First-principles data

tetragonal Al1 Be2 Cu1 Te4 [P-42m, #111] was studied in r²SCAN+rVV10, where its E_form equals -0.4 eV atom⁻¹. Within r2SCAN, RhGeAs [Pmn21] is found to have an E_form of -0.4 eV atom⁻¹. Within r2SCAN, tetragonal B1 Co2 [I4/mcm, #140] is found to have an E_form of -0.2 eV atom⁻¹. Experiment gives ZrO2 (phase not stated) a formation enthalpy of -1101.3 kJ/mol (298 K). Within r2SCAN, tetragonal ZrO2 is found to have an E_form of -3.7 eV atom⁻¹.